Calculated properties

| compound | case | theory | remark | total cross section for ionization by electron impact at 8 eV [Å²] | total cross section for ionization by electron impact at 10 eV [Å²] | total cross section for ionization by electron impact at 12 eV [Å²] | total cross section for ionization by electron impact at 15 eV [Å²] | total cross section for ionization by electron impact at 20 eV [Å²] | total cross section for ionization by electron impact at 30 eV [Å²] |
|---|---|---|---|---|---|---|---|---|---|
| gaseous RhCp(PMe3) | name: (cyclopentadienyl)(trimethylphosphine)rhodium | binary-encounter-Bethe (BEB) theory on G0W0 levels//ωB97X-D3(BJ) | not checked against measurements; a ground state's spin is unsure | 0.767 | 2.60 | 4.67 | 8.73 | 16.2 | 26.4 |